Simulation summary

Crystal, Space group, System, Method, Remark, Result
BN, F-43m, "interstitial B, charge +2, spin 1/2, about C3v symmetry, nucleus: N with 5 B at 1.48 to 1.71 Å, 1.48 Å from the atom with the most spin, mean of 3 alike", hybrid DFT (HSE06), this charge is never the stable one, ¹⁴N A-tensor eigenvalue of smallest magnitude 3.72 MHz; ¹⁴N HFC principal value A_ii (second largest in magnitude) 4.23 MHz; ¹⁴N hyperfine A-tensor eigenvalue with the largest absolute value 11.4 MHz; core polarisation term of the ¹⁴N isotropic HFCC -1.51 MHz
N_O in low-density a-InGaZnO4 (5.24 g/cm³), -, "at an O site originally bonded to Ga at 1.82 Å, In at 2.15 Å, In at 2.19 Å", DFT (r2SCAN), "a learned potential made the glass; not checked against measurements, and a related check on crystals missed; one site in one model", "energy of the oxygen vacancy filling reaction with half a molecule of N2 (defect charge 0 unfilled and -1 filled, Fermi level at the conduction band minimum, negative if favoured) 0.58 eV; energy of the oxygen vacancy filling reaction with half a molecule of N2 (defect charge +2 unfilled and -1 filled, Fermi level at the conduction band minimum, negative if favoured) 0.08 eV"
gas-phase reaction CH3CH2SH + cyclo[OSiH2OSiH2] → CH3CH2SSiH2OSiH2OH, -, second reactant: a molecular model of a siloxane ring of two Si; surface modeled: silica, transition-state theory with Eckart tunneling on r2SCAN-D4//ωB97X-D3(BJ), not checked against measurements, log10 of the high-pressure-limit rate constant (cm³ molecule⁻¹ s⁻¹) at 100 °C -23.8; log10 of the high-pressure-limit rate constant (cm³ molecule⁻¹ s⁻¹) at 200 °C -21.9; log10 of the high-pressure-limit rate constant (cm³ molecule⁻¹ s⁻¹) at 300 °C -20.6; log10 of the high-pressure-limit rate constant (cm³ molecule⁻¹ s⁻¹) at 400 °C -19.6
aqueous [Mn(NH3)3(H2O)3]²⁺, -, "octahedral, sextet", B3LYP-D4/C-PCM with no outer waters, -, harmonic frequency of the highest-energy normal mode 3836 cm-1
"P42/nmc-phase HfO2 whose cation sites are 12.5% Y and whose O sites are 3.12% vacant, the vacancies compensating the dopant", -, "stress-free, one quasi-random Hf28Y4O62 cell", DFT (r2SCAN), "the same calculation in r2SCAN+rVV10 missed its lab check; the tetragonal cell is distorted, and is tetragonal only on average; the cell is held, and may deform if free", "average clamped static dielectric constant 34.0; lowest principal clamped static permittivity ε^S 30.6; ε_2^S (static, ε_1^S ≤ ε_2^S ≤ ε_3^S, principal values) 33.1; highest principal static relative permittivity at constant strain 38.3"
elementary step MoCl5* → MoCl4* + Cl* on H-covered Mo(110) with 5.3 preadsorbed H atoms per nm², -, 1.12 nm² cell, optB88-vdW//rev-vdW-DF2, the same calculation in rev-vdW-DF2 missed its lab check on clean surfaces' barriers; the clean surface's value is doubtful; further bonds break past the saddle; the top lies below the separated reactants or products, "ΔE_a,app (covered − clean), with gas-phase reference states -0.03 eV"
"threefold-coordinated Si atom with one dangling bond and three N neighbours, near the interface between Si3N4 and the polar faces of Al0.25Ga0.75N", -, "1.0 Å into the amorphous Si3N4 from interface 2, the N face, (000-1), of Al0.25Ga0.75N against Si3N4, total charge 0, reaction: Si-H → bare Si + H on a nearby anion", RPBE, one path at one site in one model; not checked against measurements, "energy difference between final and initial states, E_f − E_i 1.33 eV"
one H2O molecule on free-standing pristine hexagonal bilayer SiO2, -, -, transition-state theory on r2SCAN+rVV10, "not checked against measurements; rough, by a factor of ten or more; no tunnelling", "decadic logarithm of the sheet penetration rate (s⁻¹ per opening, from free gas at 1 bar, 25 °C) 2.1; log10 of the pre-exponential factor in s⁻¹ for permeation per pore from the gas at 1 bar and 25 °C 3.3; decadic logarithm of the sheet penetration rate (s⁻¹ per opening, from free gas at 1 bar, 400 °C) 3.6; log10 of the pre-exponential factor in s⁻¹ for permeation per pore from the gas at 1 bar and 400 °C 4.2"